Simulation summary

Within r²SCAN, Ca₂Mg(BO₃)₂ in No. 166 is found to have a formation energy of -3.00 eV per atom.
Be(SeCN)₂ in No. 43 was studied in r2SCAN+rVV10, where its formation energy equals 0.00 eV per atom.
Within r2SCAN+rVV10, K₂TiNiH₆ in No. 164 is found to have a formation energy of -0.23 eV per atom.
Within rev-vdW-DF2, GaSeCl in No. 58 is found to have a formation energy of -0.90 eV per atom.
LaYBr2 in P-3m1 was studied in r2SCAN+rVV10, where its formation energy equals -1.42 eV per atom.
Within r²SCAN, alpha-Ca(BH4)2 in Fddd is found to have a formation energy of -0.41 eV per atom.
MoRu₂Pd₂Be₃ in No. 123 was studied in r²SCAN, where its formation energy equals -0.35 eV per atom.
Within r²SCAN, PdSe₂ in No. 58 is found to have a formation energy of -0.27 eV per atom.
Ra₂TiSnO₆ in No. 225 was studied in r²SCAN, where its formation energy equals -2.82 eV per atom.
TiTc₃ in No. 123 was studied in r²SCAN, where its formation energy equals -0.27 eV per atom.
Within HSE06+D3, ZrPoTe₂Cl₆ in No. 3 is found to have a formation energy of -1.18 eV per atom.
NaTaSi₂O₇·3H₂O in No. 1 was studied in r²SCAN, where its formation energy equals -2.07 eV per atom.
Within r²SCAN, Ca₂PdH₄ in No. 107 is found to have a formation energy of -0.50 eV per atom.
Within r²SCAN, Ba₂TeO₄ in No. 42 is found to have a formation energy of -2.23 eV per atom.
RbYH₄ in No. 166 was studied in r²SCAN, where its formation energy equals -0.44 eV per atom.
Within r2SCAN+rVV10, AgScS₂ in No. 160 is found to have a formation energy of -1.43 eV per atom.
LiYI₃ in No. 182 was studied in r2SCAN+rVV10, where its formation energy equals -1.36 eV per atom.
Within r2SCAN+D4, TaO₂Br in No. 63 is found to have a formation energy of -2.53 eV per atom.
Within r²SCAN, Al₂TeO₆ in No. 162 is found to have a formation energy of -2.29 eV per atom.
Within DFT-LDA, Ba₂As in No. 166 is found to have a formation energy of -0.87 eV per atom.
Within r2SCAN+D4, La₂SiO₄I₂ in No. 14 is found to have a formation energy of -3.08 eV per atom.
Within HSE06+D3, SnS₂ in No. 12 is found to have a formation energy of -0.39 eV per atom. Experiment gives SnS2 (P-3m1) a formation enthalpy of -40 kcal/mol (298 K).
NaHS·H2O in C2/m was studied in rev-vdW-DF2, where its formation energy equals -0.88 eV per atom.
Cs₂CeS₃ in No. 36 was studied in r2SCAN+rVV10, where its formation energy equals -1.75 eV per atom.
TaNbB4 in P6/mmm was studied in r²SCAN, where its formation energy equals -0.72 eV per atom.
RbF₃ in No. 166 was studied in PBE0, where its formation energy equals -1.32 eV per atom.
Within r2SCAN+rVV10, In₂SiS₃ in No. 2 is found to have a formation energy of -0.57 eV per atom.
Within r2SCAN+rVV10, Mn₄Se₃S in No. 166 is found to have a formation energy of -0.94 eV per atom.
Lu₂CuS₄ in No. 227 was studied in r²SCAN, where its formation energy equals -1.64 eV per atom.
Within GGA-PBEsol, ZrNbC in No. 62 is found to have a formation energy of -0.57 eV per atom.
Within r²SCAN, BaCaTi₂O₆ in No. 146 is found to have a formation energy of -3.39 eV per atom.
Within vdW-DF3-opt2, AgHg₂NbF₆ in No. 162 is found to have a formation energy of -2.19 eV per atom.